First-principles data

1. 8H-SiC (P63mc), B substituting for C (site 3 of 4), 3.12% B: PBE theoretical largest spacing between adjacent energy levels near the Fermi level 1.158 eV, theoretical occupied-unoccupied gap 0.000 eV [experimental value: undoped SiC (8H, P63mc): band gap = 2.86 eV (indirect, exciton gap)]
2. CuAl2 (I4/mmm), Ag substituting for Cu, 1 in 9: PBE+D3(BJ) substitutional energy 0.49 eV
3. ordered In0.2Ga0.8P0.6As0.4 (010) surface (Cm), 5.9 Å thick film: LDA valence band maximum below the vacuum level 5.29 eV
4. NaH4PO5 (P2_1/m): SevenNet-0+D3(BJ) (machine-learned potential) bulk modulus 38 GPa
5. Sb2SeTe2 (R3m), nanosheet, thickness 1 layer: PBE+D3(BJ) cleaving energy 0.48 J/m^2
6. Cu2WS2Se2 (Fmm2), sheet, 1 layer: PET-MAD-S 1.6+D3(BJ) (machine-learned potential) enthalpy of formation -0.37 eV atom⁻¹
7. BiSbTe3 (P2/m), nanosheet, thickness 1 layer: r²SCAN+rVV10 electron affinity (EA) 4.20 eV
8. ZnBaAsF (P4/nmm): GLLB-SC theoretical electronic band gap 0.53 eV
9. YCl3 (C2/m), sheet, 1 layer: vdW-DF-cx valence band maximum below the vacuum level 8.30 eV
10. sodium tetraselenophosphate (Na3PSe4) (P-42_1c), (001) facet, 11.2 Å thick film: PBE valence band maximum below the vacuum level 5.46 eV
11. MoSSe (P-3m1), nanosheet, number of layers: 4: PBE+D3(BJ) theoretical smallest valence-to-conduction band gap at the same k-point 1.603 eV
12. orthorhombic Bi2Se3 (Pnma), (100) surface, 17.5 Å film: r2SCAN (remark: doubtful: it includes the strain energy of another functional's geometry) specific surface energy 0.12 J/m^2
13. tetrataenite (FeNi), (110) facet, 7.0 Å thick film: PET-OMat-S (machine-learned potential) specific surface energy 2.49 J/m^2
14. ordered Mg0.5Zn0.5S0.5Se0.5 (11-20) surface (P3m1), 4.1 Å thick film: PBE electron affinity (EA) 3.25 eV
15. zinc-blende gallium bismide (F-43m): PBE cell parameter a 6.453 angstrom
16. GeSi4C (P3m1): r2SCAN cell parameter a 3.626 angstrom, lattice constant c 9.066 angstrom
17. Bi5SbTe9 (Cm): PBE+D3(BJ) cell parameter a 7.564 angstrom, lattice constant b 13.10 angstrom, lattice constant c 10.40 angstrom, calculated density 7.686 g/cm³, average nearest-neighbor distance ⟨dNN⟩ 3.073 angstrom, ∠(a, c) of the conventional cell 104.0 degrees
18. orthorhombic GeS (Pnma): HSE06@PBE theoretical electronic band gap 1.66 eV [experimental value: band gap = 1.65 eV]
19. ordered Li2S0.5Se0.5 (R-3m), arsenic substitutional on sulfur, 25% As doping: rSCAN total spin moment per cell 1 μ_B, highest spin moment of any atom 0.323 μ_B
20. ordered W0.6Mo0.4Si2 (Fmmm): MACE-MPA-0 (machine-learned potential) (remark: without LO-TO splitting) highest phonon wavenumber at q = 0 (without LO–TO splitting) 395 cm-1
21. InGaSb2 (I-42d): PET-OMAD-S (machine-learned potential) enthalpy of formation -0.10 eV atom⁻¹
22. ordered ZnS0.5Se0.5 (P-4m2), neutral zinc vacancy, 32-atom supercell, elemental reference states: PBEsol E_form 3.49 eV
23. AlGa3O6 (R3): PBEsol cell parameter a 4.944 angstrom, lattice constant c 13.34 angstrom
24. GaScO3 (Cm): r2SCAN cell parameter a 11.83 angstrom, lattice constant b 3.093 angstrom, lattice constant c 6.410 angstrom